{"formula": "rhombohedral scandium indium selenide ScIn₂Se₄", "sg": "R3̄m", "case": "two-dimensional structure, 1 layer", "xc": "HSE06+D3(BJ)", "remark": "doubtful: it includes the strain energy of another functional's geometry", "E_form [eV atom⁻¹]": -0.92}
{"formula": "Sr3Fe2PbO9", "sg": "P-3m1", "xc": "r2SCAN", "E_form [eV atom⁻¹]": -2.12}
{"formula": "orthorhombic intermetallic Y₂CoIn", "sg": "Cmcm", "xc": "PET-OMat-S (machine-learned potential)", "E_form [eV atom⁻¹]": -0.30}
{"formula": "orthorhombic Sr₂ZnSbP", "sg": "Ima2", "xc": "AM05", "remark": "doubtful: it includes the strain energy of another functional's geometry", "E_form [eV atom⁻¹]": -0.88}
{"formula": "ScAg2InO4", "sg": "P-3m1", "xc": "MACE-MPA-0 (machine-learned potential)", "E_form [eV atom⁻¹]": -1.80}
{"formula": "tetragonal Sc₄As₂PSe", "sg": "P4/mmm", "xc": "HSE06", "E_form [eV atom⁻¹]": -1.71}
{"formula": "Ti4RhAg", "sg": "P4/mmm", "xc": "r²SCAN+rVV10", "E_form [eV atom⁻¹]": -0.35}
{"formula": "tetragonal intermetallic TiTaIr₂", "sg": "P4/mmm", "xc": "r²SCAN-L", "remark": "doubtful: it includes the strain energy of another functional's geometry", "E_form [eV atom⁻¹]": -0.75}
{"formula": "monoclinic palladium niobium selenide PdNb₂Se₆", "sg": "C2/m", "xc": "r2SCAN", "remark": "doubtful: it includes the strain energy of another functional's geometry", "E_form [eV atom⁻¹]": -0.81}
{"formula": "MoSi2-type OsAl₂", "xc": "r2SCAN", "E_form [eV atom⁻¹]": -0.66}
{"formula": "hexagonal magnesium ruthenium oxide MgRuO₃", "sg": "P6₃22", "xc": "r2SCAN", "E_form [eV atom⁻¹]": -1.72}
{"formula": "orthorhombic intermetallic MnRh₆Cd₃In₂", "sg": "Cmmm", "xc": "PBEsol", "E_form [eV atom⁻¹]": -0.18}